Calculated properties

| compound | symmetry | case | functional | remark | electron effective mass [m_e] | measured |
|---|---|---|---|---|---|---|
| MoSTe | - | two-dimensional crystal, uniaxial Δa/a0 = -2%, with a the shortest lattice vector | r²SCAN | doubtful | 0.68 | - |
| Pb2HfTiO6 (lead hafnium titanium oxide) | P4mm, No. 99 | - | r²SCAN | doubtful | 1.02 | - |
| Lu2ScAlO6 (lutetium scandium aluminum oxide) | P4/mmm, No. 123 | - | GGA-PBE | - | 0.47 | - |
| LaFeO3 (lanthanum ferrite) | P3m1, No. 156 | - | GGA-PBEsol | doubtful | 4.33 | - |
| Cs2PbO3 (cesium lead oxide) | Cmc21, No. 36 | under an applied pressure of 2 GPa | TPSS | - | 0.49 | - |
| α-Sr3P2O8 | R-3m, No. 166 | ε_[11-20] = +1%, uniaxial | r²SCAN | - | 0.45 | - |
| YSc2AlN4 (yttrium scandium aluminum nitride) | I-4m2, No. 119 | - | revPBE | - | 0.23 | - |
| BaSrHf2O6 (barium strontium hafnium oxide) | P4/mmm, No. 123 | ε_[110] = -1.2%, uniaxial | GGA-PBEsol | - | 0.46 | - |
| InAlAs2 (indium aluminum arsenide) | Pmn21, No. 31 | - | GGA-PBE | - | 0.04 | - |
| Sn2GeSiO8 | I-4, No. 82 | (100) plane strained biaxially by +0.75% | PBEsol+D3 | - | 0.19 | - |
| cubic cadmium sulphide | F-43m, No. 216 | - | LDA+SOC | - | 0.10 | CdS (wurtzite, zincblende): electron mass 0.21 m_e (300 K) |
| ZrGeO4 (zirconium germanate) | Cmmm, No. 65 | - | DFT-LDA | - | 0.36 | - |
| BiGaO3 (bismuth gallium oxide) | I4/mcm, No. 140 | - | GGA-PBE | - | 0.26 | - |
| BaCaHf2O6 (barium calcium hafnium oxide) | Pmm2, No. 25 | - | GGA-PBEsol | - | 0.63 | - |
| Ta2O5 (tantala) | Pbam, No. 55 | - | DFT-LDA | - | 0.64 | - |
| BiSeI (bismuth selenoiodide) | Pnma, No. 62 | at the lattice parameters of BiSI | PBE+D3(BJ) | - | 0.24 | - |
| wurtzite AlN | P63mc | at 9 GPa | DFT-LDA | - | 0.32 | - |
| SnSi3C4 | P-43m, No. 215 | [111] axis strained by +1.6%, remaining dimensions unchanged | GGA-PBEsol | - | 0.49 | - |
| CaZnC2O6 | R-3 | - | r²SCAN | - | 1.01 | - |
| HfSn3S8 (hafnium tin sulfide) | - | two-dimensional crystal | WC | - | 0.31 | - |
| Sc6Se2Te7 | C2/m, No. 12 | - | rev-vdW-DF2 | doubtful | 0.49 | - |
| ZrSSe | - | sheet | GGA-PBE | doubtful: the result may have an error that comes from the set-up or the analysis | 0.41 | - |
| CdZn5S6 (cadmium zinc sulfide) | R3m, No. 160 | - | GGA-PBEsol | - | 0.16 | - |
| Zr3HfO8 (zirconium hafnium oxide) | P4/mmm, No. 123 | - | r²SCAN | - | 0.91 | - |
| Ga2TeSe | P3m1, No. 156 | - | rev-vdW-DF2 | doubtful: the gap is so narrow that the bands may be inverted | 0.10 | - |
| InPS4 | I-4, No. 82 | under an applied pressure of 4 GPa | PBEsol+D3(BJ) | - | 0.35 | - |
| TiSiC2 | R3m, No. 160 | ε_[0001] = +0.8%, uniaxial | GGA-PBEsol | doubtful | 0.77 | - |
| MgSnS2 | - | sheet, +2% uniaxial strain along a shortest lattice vector | GLLB-SC | doubtful | 0.53 | - |
| Pb5Zr3Sn2O15 (lead zirconium tin oxide) | R3m, No. 160 | - | GGA-PBE | - | 0.67 | - |
| Li2SnWO6 (lithium tin tungsten oxide) | R3, No. 146 | - | GGA-PBEsol | - | 0.80 | - |
| cubic cesium lead triiodide | - | - | LDA (VWN) | - | 0.16 | - |
| KFeHf2O6 (potassium iron hafnium oxide) | Amm2, No. 38 | - | LAK | not the ground state; doubtful | 5.21 | - |